First-principles data

r2SCAN+rVV10 gives one Y atom on free-standing graphene with a Stone-Wales defect (where it lands) (remark: the atom heals the defect; the spin state depends on the k-mesh) a Hirshfeld moment of Y of 1.48 μB and a net spin moment of 2.98 μB.
HSE06 predicts that Mg on Sc's site in cubic Sc2O3 [Ia-3] (on the 24d site with 6 O neighbours at a mean 2.12 Å) (remark: the host's gap may be too narrow; not checked against measurements) has a transition level above valence band (+1/-1) of 1.06 eV and a transition level below conduction band (+1/-1) of 4.67 eV.
PBEsol + Boltzmann transport predicts that L11 PtCu [R-3m] (remark: the same calculation in r2SCAN missed its lab check) has a phonon-limited resistivity at 673 K (along a) of 6.57 μΩ cm, a phonon-limited resistivity at 673 K (along c) of 10.4 μΩ cm and a phonon-limited resistivity at 673 K (averaged over directions) of 7.48 μΩ cm.
rev-vdW-DF2 predicts that an ε-TaN(10-11) slab with a layer of O adatoms on its N-terminated surface (surface cell area 1.12 nm²) (remark: not checked against measurements; the surface itself rearranges; may be far too high, as forms that rebuild the surface were set aside) has a mean formation energy per adsorbate (17.9 per nm², against O2(g)) of -2.65 eV.
r2SCAN+rVV10 predicts that a short-circuited capacitor of tetragonal P4mm PbTiO3(001) with Ir-terminated IrAl(001) electrodes (16 cation planes thick, ending in TiO2 below and PbO above, CsCl-type IrAl strained to fit the film, abrupt single-domain model, polarized toward the top interface) (remark: not checked against measurements; the electrode is strained by up to 8.3%) has an out-of-plane electric field in the film (negative if it opposes the polarization) of -0.1 MV/cm.
r2SCAN+rVV10 gives perovskite SrTiO3 with 1 Hf for Ti in 4 formula units ((110) film at 0% biaxial strain, space group P1, pseudocubic axes a ≤ b) (remark: not checked against measurements; for one orientation of the dopants) a lattice constant a of 3.939 Å, a lattice constant b of 3.945 Å, a lattice constant c of 3.946 Å, a volume per formula unit of 61.32 Å³, a mean bond angle at the anions that join octahedra of 167.5 degrees and a largest deviation of a cell angle from 90° of 0.1 degrees.
RPBE//rev-vdW-DF2 predicts that the elementary step NH3* + O* → NH2* + OH* on Ir(111) has an activation barrier from the separately adsorbed reactants of 0.96 eV.
ωB97M-V//PBE0-D3(BJ) predicts that gaseous MoI4 has a ground-state spin multiplicity of 3.
RPBE//rev-vdW-DF2 gives Mo(PF)F adsorbed on Mo(110) (remark: the same calculation in rev-vdW-DF2 missed its lab check) a formation energy (against Mo(s), HF(g), PH3(g) and H2(g)) of -2.43 eV.
optB88-vdW//rev-vdW-DF2 predicts that the reaction TaCp(CO)4(g) + 3/2 [AlCl3]2(g) + 5 H2(g) → Al3Ta(s) + CpH(g) + 4 CO(g) + 9 HCl(g) (remark: this method missed its lab check, putting depositions too far uphill) has an electronic reaction energy of 14.51 eV, a reaction free energy with each gas at 1 bar (200 °C) of 9.72 eV, a reaction free energy with each gas at 1 bar (300 °C) of 8.77 eV and a reaction free energy with each gas at 1 bar (400 °C) of 7.83 eV.
harmonic transition-state theory on r2SCAN+rVV10//rev-vdW-DF2 gives the dissociation step *CHCC → *CH + *C2 on the (110) facet of NiAl terminated by both Al and Ni (remark: the same calculation in rev-vdW-DF2 missed its lab check on barriers) a log10 of the forward rate constant in s⁻¹ (200 °C) of -1.0, a log10 of the forward rate constant in s⁻¹ (300 °C) of 1.4, a log10 of the forward rate constant in s⁻¹ (400 °C) of 3.1 and a log10 of the backward rate constant in s⁻¹ (300 °C, per site at unit coverages) of 1.4.
HSE06 on r2SCAN geometries gives an O atom (bonded to 1 In, 2 Ga and 1 Zn; 2.86 Å from the defect) at an O vacancy (charge +2; the missing O was bonded to 2 Ga and 1 Zn; nearest metals Zn at 2.2 Å, Ga at 2.3 Å, Ga at 2.6 Å, Zn at 3.3 Å and Zn at 3.5 Å) in amorphous phase of In-Ga-Zn-O with 1:2:1 cation stoichiometry (remark: such values missed their lab check; a learned potential made the glass) a quadrupole coupling C_Q of ¹⁷O of -2.37 MHz.
HSE06 ΔSCF on r2SCAN+rVV10 geometries predicts that a Ga atom (bonded to O of the surface) of reacted GaMe (split into GaHO (with OH from the slab, with no bond to the surface) and CH3 (on Si)) on α-cristobalite SiO2(101) with 4.9 single silanols per nm² (coverage 0.61 per nm²) (remark: not checked against measurements; other products may be lower) has a core-level Ga 2p3/2 binding-energy shift (relative to Ga bonded to C in gaseous GaMe) of -0.26 eV.
r2SCAN+rVV10 gives a surface Si atom (bonded to F and 2 Si, and to O of the adsorbate; 1.4 Å below the adsorbate-free surface's top heavy atom; one of 2 alike) beside reacted N2O (split into N2 (with no bond to the surface) and O (on Si)) on Si(100)-(2×1), with one F on each dimer atom (coverage 0.85 per nm²) (remark: other products may be lower) a bond length Si-F of 1.59 Å, a bond length Si-Si of 2.35 Å and a bond length Si-O (to the adsorbate) of 1.64 Å.
r2SCAN predicts that wurtzite-structure Al0.67Sc0.33N with 4.17% of its cation sites occupied by Y (fully relaxed, single Al30Sc16Y2N48 SQS) (remark: the same calculation in r2SCAN+rVV10 missed its lab check) has an optical permittivity perpendicular to c of 5.07 and an optical permittivity along c of 5.28.
ωB97M-V//ωB97X-D3(BJ) gives the gas-phase EI fragmentation pathway Mo(PF3)5 + e⁻ → [Mo(PF3)4]⁺ + PF3 + 2e⁻ (remark: not checked against measurements) a thermochemical threshold energy at 0 K of 9.69 eV.
HSE06 gives nickel-doped tetragonal HfO2 (space group P42/nmc) with Ni on 3.12% of its cation sites and compensating vacancies on 1.56% of its O sites (fully relaxed, single Hf31NiO63 SQS) (remark: not checked against measurements; the tetragonal cell is distorted, and is tetragonal only on average) a computed band gap (counting any defect levels) of 5.24 eV.
BEEF-vdW on rescaled rev-vdW-DF2 geometries gives substitutional Ge at a site 3.0 Å below the Ru(10-10) surface (remark: the same calculation in rev-vdW-DF2 missed its lab check on pure metals) a substitution energy (Ge taken from solid Ge, Ru returned to solid Ru) of 0.40 eV and a segregation energy (from the like site 4.6 Å deep, negative if this site is favored) of 0.14 eV.
ωB97M-V/SMD//B3LYP-D4 with 12 explicit outer waters gives Cu(C2H6O7P2)(H2O)2⁻ (aq) (seesaw, singlet, ligand bound by 2 phosphoryl O, protonated at alcohol O and phosphoryl O ×2; ligand, in any protonation state: 1-hydroxyethane-1,1-diphosphonate) a total intrinsic atomic orbital charge on the outer waters of -0.17 e.
r2SCAN+rVV10//rev-vdW-DF2 gives cleavage of hydrogen from surface-bound CHNH, with HCN and H both staying adsorbed, on tetragonal MoSi2(112) terminated by silicon (remark: not checked against measurements; the surface itself rearranges) a reaction energy (each species adsorbed separately) of -0.51 eV.
rev-vdW-DF2 predicts that the reaction BH2OC(CH3)(CHC(CH3)(O))* → acac* + BH2* on Cu(111) (acac: acetylacetonate) has a B-O distance in the transition state (breaking bond) of 2.40 Å, a magnitude of the transition state's imaginary frequency (rigid slab) of 113 cm-1, a net Bader charge on the adsorbate in the transition state of -0.79 e and a zero-point correction to the forward barrier of -0.06 eV.
ωB97M-V//ωB97X-D3(BJ) gives the SiCl(OH2) + Cl⁺ dissociation channel of isolated SiCl2(OH2)⁺ (remark: not checked against measurements) a dissociation energy at 0 K of 9.29 eV.
BEEF-vdW on rev-vdW-DF2 geometries gives an ordered monolayer of the carboxylic acid C5H10O2 (R-COOH → RCOO* + H*, R = butyl, H* on a surface anion) on α-Al2O3 (surface orientation (0001), no adsorbates) (areal density 3.41 nm⁻², 2-molecule supercell) (remark: this kind of calculation missed its lab check; such changes were mostly too negative; a surface atom has sunk, which raises the work function, and another form may be as low) a change in work function on coating (the step in the vacuum level, with no band bending) of 0.62 eV.
r2SCAN gives a Zn atom (with a share of the trapped electrons; neighbours O at 1.98, 2.00 and 2.02 Å; nearest metal Zn at 2.52 Å; 1.86 Å from the defect) at an O vacancy (charge 0; the missing O was bonded to 4 Zn; nearest metals Zn at 1.5 Å, Zn at 1.8 Å, Zn at 1.9 Å, Zn at 3.2 Å and Zn at 3.3 Å) in amorphous In-Ga-Zn oxide (In:Ga:Zn = 1:1:4) (remark: such values missed their lab check; a learned potential made the glass) a quadrupole coupling C_Q of ⁶⁷Zn of -8.1 MHz and a field-gradient asymmetry η of 0.20.
optB88-vdW//r2SCAN+rVV10 predicts that the reaction SiH3(nBu) → C4H11Si* + H* (by C-H scission; SiH3(nBu) = butylsilane) on clean W(110) surface (1.13 nm² supercell) (remark: r2SCAN+rVV10 missed its lab check on barriers; a lower path may exist) has an activation barrier (from the adsorbed state) of 0.89 eV and a transition-state energy (relative to the separated reactants) of -1.95 eV.
transition-state theory on optB88-vdW//r2SCAN+rVV10 gives MoCl5 adsorbed on a full inhibitor layer of (dimethylamino)trimethylsilane (bound by SiMe3(NMe2) + H* → SiC3H9* + C2H7N; 3.9 per nm²), less one molecule per cell, on amorphous Ta2O5 surface with an OH density of 4.7 nm⁻² (1.27 nm² supercell) (remark: not checked against measurements; one patch of a glass that a learned potential made; the slab has a lower form; with estimated vibrations) a log10 of the rate constant of molecular desorption in s⁻¹ (250 °C) of 11.4 and a log10 of the rate constant of molecular desorption in s⁻¹ (400 °C) of 12.5.
LAK on r2SCAN geometries gives an In atom (neighbours O at 2.01, 2.03, 2.07 and 2.10 Å; nearest metal Ga at 3.30 Å; 4.75 Å from the defect) at an O vacancy holding one H (charge 0; as H on metal; the missing O was bonded to 2 In and 1 Ga; nearest metals Ga at 1.7 Å, In at 2.7 Å, Zn at 3.3 Å, Ga at 3.3 Å and In at 3.4 Å) in low-density amorphous structure of InGaZnO4 at 4.75 grams per cubic centimetre (remark: not checked against measurements; a learned potential made the glass; the isotropic part lacks core polarization) an isotropic ¹¹⁵In hyperfine coupling of 49.9 MHz, a principal ¹¹⁵In hyperfine value (smallest in size) of 48.9 MHz, a principal ¹¹⁵In hyperfine value (middle in size) of 49.7 MHz and a principal ¹¹⁵In hyperfine value (largest in size) of 51.0 MHz.
HSE06 on r2SCAN geometries gives an In atom (bonded to 5 O and 1 H; to 5 O without the defect; 1.84 Å from the defect) at interstitial H (charge -1; as H on metal; nearest metals Zn at 1.7 Å, In at 1.8 Å, Zn at 2.5 Å, In at 2.8 Å and Zn at 3.3 Å) in In-Zn-O in the amorphous phase (In:Zn at. ratio 1:1) (remark: such values missed their lab check, which had only other elements; a learned potential made the glass; usually not the lowest form at this charge) a quadrupole coupling C_Q of ¹¹⁵In of 333 MHz.
rev-vdW-DF2 with HSE06 band edges predicts that a hafnium dopant on a gallium site (HfGa) in zinc-blende gallium monoarsenide (each chemical potential set to the energy per atom of the pure element) (remark: not checked against measurements) has a formation energy with Fermi level in mid gap of 0.86 eV and a most stable charge with Fermi level in mid gap of 1 e.
r2SCAN-D4//PBE0-D3(BJ) gives the gas-phase reaction As(SiH3)Cl2 → AsCl2 + SiH3 a bond dissociation enthalpy at 298 K of 219.4 kJ/mol.
ωB97M-V//ωB97X-D3(BJ) gives the gas-phase dissociation AlPhCl2⁺ → AlPhCl⁺ + Cl (remark: not checked against measurements) a dissociation energy at 0 K of 2.76 eV.
scalar-relativistic LDA gives a free pair of neutral copper and rhodium atoms (lowest-energy state found, with respect to the isolated atoms) (remark: not checked against measurements) an interaction energy (0.3 Å apart) of 8246.8 eV, an interaction energy (0.35 Å apart) of 5536.4 eV, an interaction energy (0.4 Å apart) of 3830.9 eV, an interaction energy (0.45 Å apart) of 2743.9 eV, an interaction energy (0.5 Å apart) of 2010.8 eV and an interaction energy (0.6 Å apart) of 1046.8 eV.